CaCu3Ge4O12 (space group No. 204) by DFT-r2SCAN -> crystal density 6.30 g/cm^3, E_hull (compound itself excluded from the hull) 42 meV/atom, E_coh per atom 4.81 eV per atom
MgMn2O4 (space group No. 141) by DFT-r2SCAN -> crystal density 4.33 g/cm^3, E_hull (compound itself excluded from the hull) -9 meV/atom, E_coh per atom 5.15 eV per atom
Mn(HCO3)2 (space group No. 61) by r2SCAN+U+rVV10 -> crystal density 2.78 g/cm^3, E_hull (compound itself excluded from the hull) 10 meV/atom
LiMnF4 (space group P21/c) by r2SCAN+U+rVV10 -> crystal density 3.56 g/cm^3, E_hull (compound itself excluded from the hull) -19 meV/atom
CrCl2 (space group No. 141) by r2SCAN+U -> crystal density 2.83 g/cm^3, E_hull (compound itself excluded from the hull) -88 meV/atom; vs measured: CrCl2 (Pnnm): density 2.88 g/cm³ (298 K)
Cs7Co5I21 (space group No. 216) by r2SCAN+rVV10 -> crystal density 4.83 g/cm^3, E_hull (compound itself excluded from the hull) 113 meV/atom, E_coh per atom 2.64 eV per atom
InAcTe2 (space group No. 225) by DFT-r2SCAN -> crystal density 7.45 g/cm^3, E_hull (compound itself excluded from the hull) 152 meV/atom, E_coh per atom 3.79 eV per atom
I2O5 (space group P-1) by r2SCAN+D3 -> crystal density 4.94 g/cm^3; vs measured: I2O5 (P21/c): density 4.98 g/cm³ (298 K)
ZnSO4 (space group No. 152), no spin by DFT-r2SCAN -> crystal density 3.42 g/cm^3, E_coh per atom 4.19 eV per atom; vs measured: ZnSO4 (Pnma): cohesive energy 2389 kJ/mol (enthalpy of atomisation at 298.15 K); ZnSO4 (zinkosite, Pnma): density 3.883 g/cm³ (298 K)
TaCoB3 (space group No. 63) by DFT-PBE -> crystal density 10.36 g/cm^3, E_hull (compound itself excluded from the hull) -8 meV/atom, E_coh per atom 6.95 eV per atom, electronic density of states at the Fermi level N(E_F) 0.26 per eV per atom
Rb2HgBr4 (space group No. 55) by r2SCAN+rVV10 -> crystal density 4.62 g/cm^3, E_hull (compound itself excluded from the hull) 26 meV/atom, E_coh per atom 2.56 eV per atom
Mn5P2Te2 (space group P-3m1) by DFT-r2SCAN -> crystal density 5.55 g/cm^3, E_coh per atom 3.59 eV per atom, electronic density of states at the Fermi level N(E_F) 0.034 per eV per atom
Cs2KScBr6 (space group No. 14) by r2SCAN+rVV10 -> crystal density 3.76 g/cm^3, E_hull (compound itself excluded from the hull) 9 meV/atom, E_coh per atom 3.61 eV per atom
CaLu2HfO6 (space group No. 7), no spin by DFT-r2SCAN -> crystal density 8.56 g/cm^3, E_coh per atom 7.13 eV per atom
Ti2ZnB2 (space group No. 187) by DFT-r2SCAN -> crystal density 5.09 g/cm^3, E_hull (compound itself excluded from the hull) 107 meV/atom, E_coh per atom 5.32 eV per atom, electronic density of states at the Fermi level N(E_F) 0.52 per eV per atom
LaMnNi3Pd (space group P63/mmc) by DFT-r2SCAN -> crystal density 8.38 g/cm^3, E_hull (compound itself excluded from the hull) 136 meV/atom, E_coh per atom 4.49 eV per atom, electronic density of states at the Fermi level N(E_F) 0.62 per eV per atom
Li5Mn3O8 (space group No. 1) by DFT-r2SCAN -> crystal density 4.08 g/cm^3, E_hull (compound itself excluded from the hull) 23 meV/atom, E_coh per atom 4.74 eV per atom
AgMoF8 (space group No. 159) by r2SCAN+U -> crystal density 3.71 g/cm^3, E_hull (compound itself excluded from the hull) 93 meV/atom
Zr7Sn (space group No. 200), no spin by DFT-r2SCAN -> crystal density 6.88 g/cm^3, E_coh per atom 5.54 eV per atom, electronic density of states at the Fermi level N(E_F) 1.50 per eV per atom
CsAg (space group No. 221) by DFT-r2SCAN -> crystal density 4.58 g/cm^3, E_hull (compound itself excluded from the hull) 106 meV/atom, E_coh per atom 1.67 eV per atom, electronic density of states at the Fermi level N(E_F) 0.025 per eV per atom
LuBi2U3Te3 (space group P63/mcm) by r2SCAN+rVV10 -> crystal density 10.89 g/cm^3, E_hull (compound itself excluded from the hull) 70 meV/atom, E_coh per atom 4.74 eV per atom, electronic density of states at the Fermi level N(E_F) 0.46 per eV per atom
KFe2F6 (space group No. 12) by r2SCAN+rVV10 -> crystal density 3.23 g/cm^3, E_hull (compound itself excluded from the hull) 4 meV/atom, E_coh per atom 4.48 eV per atom
CaBe6 (space group Pm-3m) by DFT-PBE -> crystal density 1.33 g/cm^3, E_hull (compound itself excluded from the hull) 903 meV/atom, E_coh per atom 2.66 eV per atom, electronic density of states at the Fermi level N(E_F) 0.57 per eV per atom
NiMnP2O7 (space group No. 5) by r2SCAN+U -> crystal density 3.97 g/cm^3
Li7Zn5Sc3S13 (space group No. 156) by DFT-r2SCAN -> crystal density 3.05 g/cm^3, E_hull (compound itself excluded from the hull) 43 meV/atom, E_coh per atom 3.96 eV per atom
ErRh2Si (space group R-3m) by DFT-PBE -> crystal density 10.06 g/cm^3, E_hull (compound itself excluded from the hull) 7 meV/atom, electronic density of states at the Fermi level N(E_F) 0.49 per eV per atom
ordered Ta0.5Nb0.5Be2 (space group No. 216) by DFT-r2SCAN -> crystal density 7.43 g/cm^3, E_hull (compound itself excluded from the hull) 32 meV/atom, E_coh per atom 5.15 eV per atom, electronic density of states at the Fermi level N(E_F) 0.44 per eV per atom
NiFeIO6 (space group No. 102) by r2SCAN+U -> crystal density 5.80 g/cm^3, E_hull (compound itself excluded from the hull) -46 meV/atom
Ca2SbI (space group R-3m) by r2SCAN+rVV10 -> crystal density 4.00 g/cm^3, E_hull (compound itself excluded from the hull) 14 meV/atom, E_coh per atom 3.65 eV per atom
FeReO5 (space group No. 15) by r2SCAN+U -> crystal density 4.85 g/cm^3
BaLaAlO4 (space group No. 107) by DFT-r2SCAN -> crystal density 6.41 g/cm^3, E_hull (compound itself excluded from the hull) 78 meV/atom, E_coh per atom 6.32 eV per atom
TaRh2Zn (space group Fm-3m) by DFT-r2SCAN -> crystal density 12.87 g/cm^3, E_hull (compound itself excluded from the hull) -87 meV/atom, E_coh per atom 5.68 eV per atom, electronic density of states at the Fermi level N(E_F) 0.67 per eV per atom